{"compound": "aluminum nitride (AlN)", "system": "C–C defect pair (C_{N}–C_{N}), charge +3, spin 1/2, about Cs symmetry, nucleus: N with 4 Al at 1.85 to 1.90 Å, 3.33 Å from the atom with the most spin", "method": "PBEsol on HSE06 geometries", "a_iso(¹⁴N) [MHz]": 4.28, "¹⁴N dipolar HFCC A_dip (A∥ = A_iso + 2A_dip) [MHz]": 1.40, "C_Q(¹⁴N) [MHz]": -0.20, "Voronoi spin population of the atom [electrons]": 0.027}
{"compound": "c-boron nitride", "system": "Mg–Be defect pair (Mg_{B}–Be_{B}), charge -1, spin 1/2, about Cs symmetry, nucleus: N with 3 B at 1.53 to 1.54 Å and 1 Be at 1.67 Å, 2.42 Å from the atom with the most spin", "method": "DD-PBE0 on HSE06 geometries", "a_iso(¹⁴N) [MHz]": 12.5, "¹⁴N dipolar HFCC A_dip (A∥ = A_iso + 2A_dip) [MHz]": 7.48, "C_Q(¹⁴N) [MHz]": -1.01, "Voronoi spin population of the atom [electrons]": 0.122}
{"compound": "gallium(III) nitride (GaN)", "system": "O–Fe defect pair (O_{N}–Fe_{Ga}), charge +1, spin 5/2, about Cs symmetry, nucleus: N with 1 Fe at 1.94 Å and 3 Ga at 1.95 to 1.96 Å, 1.94 Å from the atom with the most spin", "method": "PBEsol on HSE06 geometries", "a_iso(¹⁴N) [MHz]": 4.27, "¹⁴N dipolar HFCC A_dip (A∥ = A_iso + 2A_dip) [MHz]": 0.89, "C_Q(¹⁴N) [MHz]": -0.65, "Voronoi spin population of the atom [electrons]": 0.223}